First-principles data

Calculations on Co6 Ta1 W1 (Pmm2, no. 25) with HSE06 hybrid DFT (remark: doubtful: it includes the strain energy of another functional's geometry) yield a heat of formation of 0.18 eV atom⁻¹.

Calculations on Ba2 Cu2 Hf1 S5 (C2/m, no. 12) with r²SCAN+rVV10 yield a heat of formation of -1.74 eV atom⁻¹.

With r2SCAN meta-GGA, we obtain for O6 S1 Sr1 Zr1 (P312, no. 149) a heat of formation of -2.38 eV atom⁻¹.

With r2SCAN meta-GGA, we obtain for Al1 Hf4 In1 Pt4 Sb2 (I-4, no. 82) a heat of formation of -1.10 eV atom⁻¹.

Calculations on Al1 Au1 Hf2 (I4/mmm, no. 139) with r2SCAN meta-GGA yield a heat of formation of -0.43 eV atom⁻¹.

Calculations on Al1 Cu1 Pt2 (P2/m, no. 10) with r2SCAN meta-GGA yield a heat of formation of -0.53 eV atom⁻¹.

Calculations on Ba3 Ca1 Ru2 Se9 (P-3m1, no. 164) with OFR2 yield a heat of formation of -1.03 eV atom⁻¹.

Calculations on As1 Au3 H3 La3 P2 (R3, no. 146) with WC (remark: doubtful: it includes the strain energy of another functional's geometry) yield a heat of formation of -0.86 eV atom⁻¹.